Computed values

According to r2SCAN+rVV10, MoO2Cl2 adsorbed on a full inhibitor layer of CF3C2H4SH (bound by CF3C2H4SH → C3H4SF3* + ½ H2; 5.6 per nm²), less one molecule per cell, on TiN (100), bare (1.78 nm² supercell) (remark: the adsorbed precursor has a lower state, perhaps behind a barrier) has a total Bader charge of the adsorbed molecule of 0.02 e.